DFT-PBEsol gives cubic UCo$_{2}$ intermetallic (Fd$\bar{3}$m, no. 227) a surface energy weighted by Wulff facet area fractions of 2.462 J m⁻², a degree of flatness of the equilibrium particle shape of 1, an elongation of the Wulff shape of 1, a degree of sphericity of the equilibrium crystal habit of 0.98 and a formation energy E$_{f}$ of 5 nm NPs of 0.002 eV/atom.

DFT-r2SCAN predicts that orthorhombic La$_{2}$In$_{3}$Sn$_{3}$ intermetallic (Pmmm, no. 47) has a volumetric mass density of 7.42 g/cm³, an energy relative to the most stable decomposition products of 0 meV/atom, an E$_{coh}$ of 3.70 eV/atom and a DOS at the Fermi level of 0.49 per eV per atom.